Calculated properties

Task: estimate the PBE+D3(BJ) result for a (001)-oriented KSbO₂ surface (C2/c) (4.6 Å film).
Answer: calculated band gap 2.26 eV